Calculated properties

Q: What does RPBE//r2SCAN+rVV10 give for the reaction Ga-O-H* + SiH(NMe2)3 → Ga-O-SiH(NMe2)2* + HNMe2 (next cycle's ligand exchange; following O-H* + GaMe3 → O-GaMe2* + CH4 and then O-GaMe2* + H2O → O-GaMe(OH)* + CH4 and then O-GaMe(OH)* + H2O → O-Ga(OH)2* + CH4; the grafted Ga is bonded to one O and one OH of the surface) on α-cristobalite SiO2(101) with a single-silanol surface concentration of 4.9 × 10¹⁴ cm⁻² (1.63 nm² cell) (remark: r2SCAN+rVV10 missed its lab check on barriers; a barrierless path may exist; a higher saddle may lie on the way; a lower path may exist; the by-product is still bonded; the starting surface has a lower form)?
A: The reverse barrier from the adsorbed products is 0.52 eV.

Task: estimate the RPBE//r2SCAN+rVV10 result for the etch step CF4(g) → CF3 (near the surface, with no covalent bond to it) + F (on 1 Ga) (CF4 breaking its C-F bond) on bare GaP(110) (1.25 nm² cell) (remark: not checked against measurements; a spin crossing wasn't calculated; its electronic state is in doubt).
Answer: transition-state energy relative to the final state, E_TS − E_FS -0.01 eV

Task: estimate the HISS result for a •Si≡SiO2 dangling-bond center close to the interface between SiO2 and (110)-oriented Si0.75Ge0.25 biaxially strained to Si (1.4 Å into the amorphous SiO2 from interface 1, total charge 0, reaction: Si-F + H2O → Si-OH + HF) (remark: one path at one site in one model; an end point may not be fully relaxed; not checked against measurements).
Answer: back-reaction barrier, E_b,rev 1.05 eV

Q: What does rev-vdW-DF2//r2SCAN+rVV10 give for the reaction Ge2H6(g) → GeH3* + GeH3* (dissociative adsorption) at the two atoms of one dimer (bare Si and bare Si) on otherwise H-terminated Si0.75Ge0.25(001)-(2×1) (2.41 nm² cell) (remark: r2SCAN+rVV10 missed its lab check on barriers; a lower path may exist; a structure isn't fully relaxed; one random arrangement of the alloy; other bonds change too; the product isn't quite the equation's)?
A: The reverse barrier height E_b,rev is 1.61 eV.

Q: What does r2SCAN give for an N vacancy near the interface of SiO2 on the polar faces of Al0.25Ga0.75N (0.7 Å into the Al0.25Ga0.75N from interface 2, the N face, (000-1), of Al0.25Ga0.75N against SiO2, total charge +2, reaction: H in the N vacancy → the vacancy + H on a nearby anion) (remark: one path at one site in one model; may include a change elsewhere in the stack; the products have a lower arrangement; not checked against measurements)?
A: The back-reaction barrier, E_b,rev is 1.50 eV and the ΔE = E_final − E_initial is 0.13 eV.

Task: estimate the RPBE//r2SCAN+rVV10 result for the etch step (*Si)SiCl3 + *Ge-Cl → *Si-*Ge + SiCl4(g), where the two that stay were already bonded before the step (SiCl4 leaving, with a neighbour's Cl; once the site has reacted with 2 Cl2) on (100) surface of Si0.5Ge0.5 in the 2×1 reconstruction with one Cl at each end of every dimer (at the Si that starts bonded to Cl at 2.05, Cl at 2.05, Cl at 2.06 and Si at 2.46 Å, whose 2.46 Å bond breaks, 1.22 nm² cell) (remark: r2SCAN+rVV10 missed its lab check on barriers; includes the strain of a crowded layer; may include the relief of strain in an etched pit; one random arrangement of the alloy).
Answer: reverse barrier from the adsorbed products 1.95 eV

Q: What does RPBE//r2SCAN+rVV10 give for the reaction O-H* + SiMe3(NMe2) → O-SiMe3* + HNMe2 (first ligand exchange) on hydroxylated anatase TiO2(001), OH_t density = 4.7 nm⁻² (t = terminal) (1.28 nm² cell) (remark: r2SCAN+rVV10 missed its lab check on barriers; a barrierless path may exist; a higher saddle may lie on the way; a lower path may exist; the saddle covers only a later part of the step; the saddle covers only part of the step)?
A: The reverse barrier from the adsorbed products is 1.50 eV.

Q: What does rev-vdW-DF2//r2SCAN+rVV10 give for the etch step (*Si)GeCl3 + Cl(g) → *Si• + GeCl4(g) (Cl• breaking the last Ge-Si back bond, from the Ge side) on Si(111):H with one H per top Si (1.15 nm² cell) (remark: r2SCAN+rVV10 missed its lab check on barriers; its electronic state is in doubt; semilocal DFT tends to lower or remove radicals' barriers)?
A: The reverse barrier from the adsorbed products is 0.92 eV.

Task: estimate the rev-vdW-DF2//r2SCAN+rVV10 result for the reaction O-AlEt2* + H2O → O-AlEt(OH)* + C2H6 (co-reactant's ligand exchange; following O-H* + AlEt3 → O-AlEt2* + C2H6; the grafted Al is bonded to two O of the surface) on monoclinic ZrO2(-111) hydroxylated to 4.5 bridging OH/nm² (1.33 nm² cell) (remark: r2SCAN+rVV10 missed its lab check on barriers; a higher saddle may lie on the way; a lower path may exist; other bonds change too; the barrier may be largely the molecule's release from another site).
Answer: reverse barrier from the adsorbed products 2.59 eV

Q: What does ωB97M-V//r2SCAN+rVV10 give for the ligand transfer F* + B(OCH3)3 → OCH3* + BF(OCH3)2, which hands OCH3 to a top La atom (originally bonded to 9 F) on LaF3 (0001) (1.33 nm² cell) (remark: r2SCAN+rVV10 missed its lab check on barriers; a higher saddle may lie on the way; a lower path may exist; the saddle covers only a later part of the step; the saddle covers only part of the step)?
A: The reverse barrier from the adsorbed products is 0.74 eV.

Task: estimate the r2SCAN+rVV10 result for the reaction AlCl3(g) → AlCl2* + Cl* (dissociative adsorption) at two neighbouring atoms of a step's edge (bare C and bare C) on otherwise hydrogen-terminated 4H-SiC(0001) surface with steps one bilayer high (2.62 nm² cell) (remark: this method missed its lab check on barriers; a higher saddle may lie on the way; a spin crossing wasn't calculated; the saddle covers only a later part of the step; the saddle covers only part of the step).
Answer: reverse barrier height E_b,rev 0.10 eV

Task: estimate the r2SCAN+rVV10 result for a gallium dangling bond back-bonded to three nitrogen atoms near the interface of Al2SiO5 with the (0001) surface of GaN (0.9 Å into the GaN from interface 1, the Ga face, (0001), of GaN against Al2SiO5, total charge 0, reaction: among the atoms of Ga• + H2, a step that breaks H-H and forms Ga-H) (remark: one path at one site in one model; a more direct path may be much lower; the end was held apart, and is no minimum; not checked against measurements).
Answer: back-reaction barrier, E_b,rev 0.18 eV

Q: What does RPBE//r2SCAN+rVV10 give for the etch step NF3(g) → 2 F (each on 3 Ta) + NF (on 3 Ta) (NF3 breaking its N-F bond) on clean θ-phase TaN(0001) surface with tantalum termination (0.89 nm² cell) (remark: not checked against measurements; the surface is metastable, as it has a lower form)?
A: The transition-state energy relative to the final state, E_TS − E_FS is 10.08 eV.

Task: estimate the r2SCAN result for a Si3≡Si• dangling bond near the HfO2/Si(001) interface (0.7 Å into the Si from interface 2, the lower (001) face of Si against HfO2, total charge 0, reaction: Si-H + H2O → Si-OH + H2) (remark: one path at one site in one model; an end point may not be fully relaxed; more than one step, with one saddle converged; the path dips below its end; not checked against measurements).
Answer: back-reaction barrier, E_b,rev 1.52 eV

Q: What does HSE06 give for a Si dangling bond (backed by two Si and one O) near the interface of HfSiO4 on Si(001) (0.7 Å into the Si from interface 1, the upper (001) face of Si against HfSiO4, total charge +1, reaction: Si-H + H on an anion → bare Si + H2) (remark: one path at one site in one model; this method missed its lab check)?
A: The back-reaction barrier, E_b,rev is 0.10 eV.

Q: What does HSE06-D3(BJ)//r2SCAN+rVV10 give for the etch step (*N)2(*NH)Si(NH2) + HF(g) → (*N)(*NH)SiF(NH2) + *NH (HF breaking the Si-N back bond (to *N), with a neighbouring group of the surface as the proton's relay) on beta-Si3N4 (0001) surface bearing 6.0 NH2 and 6.0 NH per nm² (1.50 nm² cell) (remark: r2SCAN+rVV10 missed its lab check on barriers)?
A: The transition-state energy relative to the final state, E_TS − E_FS is 1.41 eV.

Task: estimate the HSE06-D3(BJ)//r2SCAN+rVV10 result for the reaction WF6 → WF5* + F* (dissociative adsorption) on bare AlN(10-10) (0.93 nm² cell) (remark: r2SCAN+rVV10 missed its lab check on barriers; a lower path may exist; other bonds change too).
Answer: reverse barrier height E_b,rev 3.06 eV

Task: estimate the r2SCAN result for oxygen vacancy near the a-Al2O3/a-SiO2 interface (0.5 Å into the amorphous SiO2 from interface 1, total charge +2, reaction: H in the O vacancy + H on a nearby anion → the vacancy + H2) (remark: one path at one site in one model; an end point may not be fully relaxed; the products have a lower arrangement; not checked against measurements).
Answer: back-reaction barrier, E_b,rev 0.21 eV and ΔE = E_final − E_initial 1.26 eV

Task: estimate the LC-ωPBE result for a dangling-bond center As2O≡In• near the interface between HfO2 and an In-terminated InAs(001) substrate (0.3 Å into the InAs from interface 1, the upper cation-terminated (001) face of InAs against HfO2, total charge 0, reaction: In• + NH3 → In-NH2 + H) (remark: one path at one site in one model; the released atom ends up bonded, not free; not checked against measurements).
Answer: back-reaction barrier, E_b,rev 0.95 eV

Task: estimate the HSE06 result for a Si dangling bond (backed by one Ge, one O and one Si) near the interface of SiO2 on Si0.5Ge0.5(001) strained to Si (0.7 Å into the Si0.5Ge0.5 from interface 2, total charge 0, reaction: Si• + HF → Si-F + H) (remark: one path at one site in one model; the released atom ends up bonded, not free; an end point may not be fully relaxed; more than one step, with one saddle converged; the path dips below its end; not checked against measurements).
Answer: back-reaction barrier, E_b,rev 1.13 eV

Task: estimate the r2SCAN+rVV10 result for the etch step *SnBr + HBr(g) → *SnBr-Br + H (on 1 O) (HBr splitting its H-Br bond; once the site has reacted with 1 HBr) on bare rutile SnO2(110) (1.29 nm² cell) (remark: not checked against measurements; a higher saddle may lie on the way; other bonds change too; sensitive to the slab's thickness; the product isn't quite the equation's; the saddle covers only a later part of the step; the saddle covers only part of the step).
Answer: back-reaction barrier 0.42 eV

Q: What does r2SCAN+rVV10 give for the etch step COF2(g) → COF (on 1 Ge) + F (on 1 Ge) (COF2 breaking its C-F bond) on p(2×2) buckled-dimer reconstruction of clean Ge(100) (1.28 nm² cell) (remark: not checked against measurements; the path starts from an adduct; the saddle covers only a later part of the step; the saddle covers only part of the step)?
A: The back-reaction barrier is 1.64 eV.

Q: What does rev-vdW-DF2//r2SCAN+rVV10 give for the etch step *NH + HF(g) → F (on 1 W) + *NH-H (HF splitting its H-F bond; once the site has reacted with 1 HF) on bare tetragonal W2N(001), of the β-Mo2N type (1.46 nm² cell) (remark: not checked against measurements; a higher saddle may lie on the way; its electronic state is in doubt; the saddle covers only a later part of the step; the saddle covers only part of the step; the surface is metastable, as it has a lower form)?
A: The transition-state energy relative to the final state, E_TS − E_FS is 1.56 eV.

Task: estimate the RPBE result for V_O near the interface of amorphous SiO2 deposited on monolayer MoS2 (3.2 Å into the amorphous SiO2 from interface 1, total charge 0, reaction: Si-Si + H2O → Si-OH + H-Si) (remark: one path at one site in one model; an end point may not be fully relaxed; may include a change elsewhere in the stack; not checked against measurements).
Answer: back-reaction barrier, E_b,rev 2.33 eV